At the hybrid DFT (HSE06) level, CoMnB2O5 (P-1) shows a highest Mn on-site moment magnitude within atom-centered spheres of 4.16 μB and a highest Co on-site moment magnitude within atom-centered spheres of 2.63 μB.
At the hybrid DFT (HSE06) level, SrFe2F6 (C2/m) shows a highest Fe on-site moment magnitude within atom-centered spheres of 3.42 μB.